First-principles data

CdSnTe2 [P4/mmm] by rMS-RPBEl (remark: doubtful) → mixing energy relative to SnTe and CdTe in the Fm$\bar{3}$m structure -9.615 meV per atom